Calculated properties

cubic Mo7Al (space group Fm-3m); PET-OMat-S (machine-learned potential); lowest optical phonon at the zone centre (negative if imaginary): 65.21 cm⁻¹
rhombohedral Li2CaMgF6 (space group R3); SevenNet-l3i5 (machine-learned potential); lowest optical phonon at the zone centre (negative if imaginary): 122.1 cm⁻¹
tetragonal Co3Au3Sn2 (space group P-4m2); MACE-MPA-0 (machine-learned potential); lowest optical phonon at the zone centre (negative if imaginary): 47.64 cm⁻¹
orthorhombic PdSiTe (space group Pca21); PET-MAD-S 1.6 (machine-learned potential); lowest optical phonon at the zone centre (negative if imaginary): 85.72 cm⁻¹
orthorhombic Pb5Sn2S7 (space group Immm); PET-MAD-S 1.6 (machine-learned potential); lowest optical phonon at the zone centre (negative if imaginary): -123.1 cm⁻¹
tetragonal Ru2CoPtNi2 (space group P4mm); LDA; lowest optical phonon at the zone centre (negative if imaginary): 91.89 cm⁻¹
rhombohedral CaLa2ZrO6 (space group R-3); MACE-MPA-0 (machine-learned potential); lowest optical phonon at the zone centre (negative if imaginary): 92.74 cm⁻¹
trigonal Hf3Zr2VN6 (space group P3m1); PBEsol; lowest optical phonon at the zone centre (negative if imaginary): 57.47 cm⁻¹